DFT results

* the gas-phase protolysis WOCl4 + CH3CH(CH3)OH → WO(CH3CH(CH3)O)Cl3 + HCl: transition-state theory with Eckart tunneling on PW6B95-D3(BJ)//ωB97X-D3(BJ) (remark: the same calculation in ωB97M-V missed its lab check on rates; overstated, as the saddle lies below the reactants) common logarithm of the high-pressure limiting rate coefficient in cm³ molecule⁻¹ s⁻¹ at 100 °C -14.5, common logarithm of the high-pressure limiting rate coefficient in cm³ molecule⁻¹ s⁻¹ at 200 °C -14.7, common logarithm of the high-pressure limiting rate coefficient in cm³ molecule⁻¹ s⁻¹ at 300 °C -14.7, common logarithm of the high-pressure limiting rate coefficient in cm³ molecule⁻¹ s⁻¹ at 400 °C -14.8